a-InGaZnO (In:Ga:Zn = 2:3:1), Ga atom (neighbours O at 1.82, 1.83, 1.84 and 1.88 Å; nearest metal Ga at 3.04 Å; 2.37 Å from the defect) at interstitial H (charge +1; as a hydroxyl; nearest metals Ga at 2.4 Å, In at 2.5 Å, Ga at 2.5 Å, Ga at 2.8 Å and Ga at 3.0 Å) by LAK ΔSCF on r2SCAN geometries (remark: not checked against measurements; a learned potential made the glass; includes a lasting rearrangement of the glass; without the cell's charged background, about 0.2 eV higher per unit of positive charge) => core-level Ga 2p binding-energy shift (relative to its element's mean in the defect-free film) 0.16 eV
a-InGaZnO (In:Ga:Zn = 3:2:1), Ga atom (neighbours O at 1.84, 1.84 and 1.88 Å; H at 1.65 Å; nearest metal In at 3.18 Å; 1.65 Å from the defect) at an O vacancy holding two H (charge 0; as two H on metals; the missing O was bonded to 2 In, 1 Ga and 1 Zn; nearest metals Zn at 1.7 Å, Ga at 2.0 Å, In at 2.8 Å, In at 2.8 Å and In at 3.2 Å) by HSE06 ΔSCF on r2SCAN geometries (remark: not checked against measurements; a learned potential made the glass; includes a lasting rearrangement of the glass) => core-level Ga 2p binding-energy shift (relative to its element's mean in the defect-free film) 0.05 eV